Computed values

Within r2SCAN+SOC, Hf2NbCN2(110) surface (space group I4mm) (thickness t = 11.2 Å) is found to have a work function Φ of 2.75 eV.